Si, vanadium at an interstitial site, charge +2, spin 3/2, about Td symmetry, nucleus: Si with 4 Si at 2.35 to 2.36 Å, 5.96 Å from the atom with the most spin, mean of 12 alike | DFT-HSE06 (remark: the isotropic part lacks core polarization) | isotropic HFCC of ²⁹Si: -0.95 MHz | anisotropic ²⁹Si hyperfine constant b (A∥ = a + 2b): -0.15 MHz
4H-SiC (P6₃mc, No. 186), Cu_Si center, 4H polytype, charge +1, spin 1, on the hexagonal site of Si, about C1 symmetry, nucleus: Si with 4 C at 1.86 to 1.89 Å, 1.86 Å from the atom with the most spin | PBEsol on HSE06 geometries (remark: rough, as it's sensitive to the k-mesh; the isotropic part lacks core polarization) | isotropic HFCC of ²⁹Si: 5.31 MHz | anisotropic ²⁹Si hyperfine constant b (A∥ = a + 2b): -0.58 MHz
β-Si₃N₄, Cr_Si center, charge 0, spin 1, about Cs symmetry, nucleus: Si with 4 N at 1.71 to 1.74 Å, 2.94 Å from the atom with the most spin, mean of 4 alike | DFT-HSE06 (remark: the isotropic part lacks core polarization) | isotropic HFCC of ²⁹Si: -8.03 MHz | anisotropic ²⁹Si hyperfine constant b (A∥ = a + 2b): -0.87 MHz
quartz (SiO₂) (P3₂21, No. 154), Bᵢ center, charge +2, spin 1/2, about C1 symmetry, nucleus: Si with 4 O at 1.56 to 1.71 Å and 1 B at 2.33 Å, 2.33 Å from the atom with the most spin | DD-PBE0 on HSE06 geometries (remark: this charge is never the stable one; the isotropic part lacks core polarization) | isotropic HFCC of ²⁹Si: -7.29 MHz | anisotropic ²⁹Si hyperfine constant b (A∥ = a + 2b): -0.57 MHz